DFT results

Co2NiSi6 (P-3m1) by LAK (remark: doubtful: it includes the strain energy of another functional's geometry) → ΔHf -0.2 eV atom⁻¹
Sn3Si (P63mc) by revPBE (remark: doubtful: it includes the strain energy of another functional's geometry) → ΔHf 0.1 eV atom⁻¹
PbCdSTe (R3m) by PBE → ΔHf -0.4 eV atom⁻¹
SrLa (Cmmm) by r²SCAN → ΔHf 0.2 eV atom⁻¹
Ca3NbO4 (Pm-3m) by PBE (remark: doubtful: it includes the strain energy of another functional's geometry) → ΔHf -2.4 eV atom⁻¹
FeCo2Mn (P4mm) by PBE (remark: doubtful) → ΔHf 0.1 eV atom⁻¹
Sr2ZrRuO6 (I4/m) by PBEsol (remark: doubtful: it includes the strain energy of another functional's geometry) → ΔHf -2.7 eV atom⁻¹
AgAlV3O8 (Cm) by PBE+U → ΔHf -2.4 eV atom⁻¹